We ran DFT-HSE06 on tetragonal YNi2GeAs (space group I4mm) (in the YNi2GeP lattice) and found that its mean density of states in a window of roughly ±0.2 eV centred on EF is 0.312 states/eV per atom.